First-principles data

When a C atom (in C2H5S; bonded to 2 H, C and S) of the adsorbed product of the step OH* + EtSH → SEt* + H2O on hydroxylated wurtzite ZnO(0001), with 5.6 bridging OH per nm² (coverage 0.92 per nm²) is calculated with PBEsol ΔSCF on r²SCAN+rVV10 geometries (remark: not checked against measurements; the slab has an unscreened polarization field; the product may have lower forms), the core-level C 1s binding-energy shift (relative to C bonded to 2 H, C and S in gaseous EtSH) is -2.73 eV.
When the reaction Mo(MeCp)(CO)2(NO) → Mo(MeCp)(CO)2* + NO* (Mo(MeCp)(CO)2(NO) = dicarbonyl(methylcyclopentadienyl)(nitrosyl)molybdenum) on clean molybdenum (110) surface (surface cell area 1.12 nm²) is calculated with r²SCAN+rVV10, the Bader atomic charge of the N atom taking part in the reaction, at the transition state is -0.76 e.
We ran r²SCAN+rVV10 + harmonic transition-state theory on rescaled rev-vdW-DF2 geometries and vibrations on outward diffusion of O at the Rh(110) surface (1.6 O atoms/nm², from its most stable site up to 2.15 Å deep to that on the surface) and found that its base-10 logarithm of the rate constant in s⁻¹ at 200 °C is 6.7, its base-10 logarithm of the rate constant in s⁻¹ at 300 °C is 7.8 and its base-10 logarithm of the rate constant in s⁻¹ at 400 °C is 8.6.
We ran binary-encounter-Bethe (BEB) theory on Hartree-Fock orbitals with an ωB97M-V threshold on gaseous Ge(OEt)4 (name: tetraethoxygermane) (remark: not checked against measurements) and found that its Maxwellian electron-impact ionization rate coefficient at Te = 2 eV is 4.1e-16 m³/s, its Maxwellian electron-impact ionization rate coefficient at Te = 3 eV is 3.9e-15 m³/s, its Maxwellian electron-impact ionization rate coefficient at Te = 5 eV is 3e-14 m³/s and its Maxwellian electron-impact ionization rate coefficient at Te = 10 eV is 1.8e-13 m³/s.
We ran ωB97M-V//r²SCAN+rVV10 on the reaction O-H* + Ru(EtCp)(dmpd) → O-Ru(EtCp)* + Hdmpd (Ru(EtCp)(dmpd) = (2,4-dimethylpentadienyl)(ethylcyclopentadienyl)ruthenium) at a full inhibitor layer of acetic acid (bound by AcOH + OH* → C2H3O2* + H2O; 3.4 per nm²), less one molecule per cell, on amorphous SiO2 with 4.1 OH/nm² (surface cell area 1.45 nm²) (remark: not checked against measurements; one patch of a glass that a learned potential made; the slab has a lower form) and found that its ΔE‡ relative to the separated reactants is 0.74 eV, its barrier height measured from the adsorbed state is 1.62 eV, its shift of the transition-state energy by the inhibitor, inhibited less uninhibited surface, each at its best site is 1.19 eV, its reaction energy before product desorption, relative to the separated reactants is -0.38 eV and its overall energy change of reaction from isolated reactants to isolated products is 1.04 eV.
We ran PBE0-D3(BJ) on the gas-phase reaction Ta(nPr)Cl4 → TaCl4 + nPr and found that its interatomic distance from tantalum to the carbon atom of the leaving ligand in the reactant is 2.135 Å, its total Wiberg-Mayer bond index to the leaving ligand is 0.91, its relaxed force constant of the bond that breaks is 201 N/m, its net Bader charge on the leaving group in the reactant is -0.31 e and its electronic dissociation energy with fragments kept at their geometries in the reactant is 321 kJ/mol.
We ran HSE06 on r²SCAN+rVV10 geometries on polar orthorhombic (Pca21) HfO2 with Gd on 6.25% of the cation sites and compensating vacancies on 1.56% of the O sites (stress-free, one quasi-random Hf30Gd2O63 cell, lowest unconstrained path found for polarization reversal in 32 formula units) (remark: 4f levels left out) and found that its calculated band-gap energy (at the transition state) is 5.0 eV.
When the fcc Ir(111) / D023 Al3Zr(114) junction (bottom layer named first, 28:3 surface-cell coincidence, residual strain ≤ 1.4%, close-packed rows at 13° to those of the preceding crystal) is calculated with r2SCAN (remark: this method missed its lab check; an idealized interface), the work of adhesion between lower Ir and upper Al3Zr is 4.17 J m-2.
When the recoil ejection of Cl from the surface of initially bare monoclinic HfO2(-111), then modified (O replaced by 2 Cl: 0.8 per nm²) (Cl sitting 0.20 Å below the top atom, 2-fold coordinated to substrate Hf, one run after a 6.731 eV kick straight out along the normal, lateral cell area 1.31 nm², 0 K) is calculated with r²SCAN molecular dynamics (remark: the fragment may still share charge with the slab where its flight was stopped), the local magnetic moment in the atomic spheres of the Cl at 80.31 fs is 0.00 Bohr magnetons.
We ran ωB97M-V//r²SCAN+rVV10 on the reaction C11H19O2* + H2 → Hthd + H* at a full inhibitor layer of 2,2,6,6-tetramethyl-3,5-heptanedione (enol) (bound by Hthd + NH2* → C11H19O2* + NH3; 1.7 per nm²) on a-Si3N4 with 4.3 NH2/nm² and 4.3 NH/nm² (surface cell area 1.16 nm²) (remark: r2SCAN+rVV10 missed its lab check on layers' densities and losses; its edge-sharing tetrahedra may be unusually reactive; one patch of a glass that a learned potential made; the slab has a lower form) and found that its reaction energy before product desorption, relative to the separated reactants is 0.46 eV, its overall energy change of reaction from isolated reactants to isolated products is 1.37 eV and its by-product desorption energy is 0.91 eV.
When gaseous ClO3 (name: chlorine trioxide) is calculated with PBE0-D3(BJ)//ωB97X-D3(BJ) (remark: not checked against measurements), the vertical IE is 12.22 eV, the adiabatic ionisation energy is 11.10 eV, the vertical EA is 3.22 eV and the anion VDE is 4.34 eV.
When interstitial F at the coincidence interface of Si-terminated CoSi2(111) with two sheets of graphene (1 solute atom/1.10 nm², supercell matching 3:7 surface cells, rotation θ = 10.9°, ε(graphene) = 0.1%, 0.1%) is calculated with r²SCAN+rVV10 (remark: not checked against measurements; an idealized interface, with no sites tried inside the graphene), the free-surface segregation energy from an interstitial site in bulk CoSi2 (negative if bound) (solute on the graphene fracture surface) is -1.08 eV.
When the reaction Si-C + NH3 → Si-NH2 + H-C of one molecule with one Si-C bond in amorphous silicon oxycarbide with 9% C and no H (modelled as Si42C10O64) (at one 1.89 Å bond picked as typical, with the attacked Si bonded to 3 O and 1 C, and the leaving C to 4 Si at angles of 107°, 114° and 117° to the bond) is calculated with rev-vdW-DF2 on r²SCAN+rVV10 geometries (remark: barely checked against measurements; the glass is a bond-switching model; other bonds change too; probably about 0.2 eV too low, to judge by coupled cluster on molecules; includes the molecule's move from another atom, where it may react more easily), the barrier to reaction from the molecule's energetically most favourable state beside the bond is 2.80 eV.
When the Cu cluster of 3 atoms on the hydroxylated α-Al2O3(0001) surface, with 15.3 bridging OH per nm² (lowest-lying isomer found, unreacted with the support) is calculated with rev-vdW-DF2 (remark: the same calculation in r2SCAN+rVV10 missed its lab check), the Eb = [n E_adatom/slab − E_cluster/slab − (n − 1) E_slab]/n is 0.92 eV, the energy per metal atom referenced to the bulk phase of the metal is 1.83 eV and the Eb/n relative to isolated gas-phase atoms (positive = bound) is 1.77 eV.
We ran PBEsol at r²SCAN's lattice on N on O's site next to Si on Ga's site in InGaZnO4 (P2/m) (Ga and Zn ordered in rows, charge +1, C1 symmetry, local vibrational mode: the 2nd highest of 4, shared by the defect's N and Si) (remark: its lab check passed, but had no case like this) and found that its harmonic vibrational frequency is 801 1/cm.
When gaseous Mo(NtBu)2(NMe2)2 is calculated with PBE0-D3(BJ), the total dipole moment is 0.23 D, the orbital energy of the HOMO is -5.50 eV, the calculated H-L gap is 5.10 eV, the vibrational zero-point energy is 1093.5 kJ/mol, the standard-state entropy at 298 K is 685 J/(mol K) and the strongest IR band position (harmonic) is 2972 1/cm.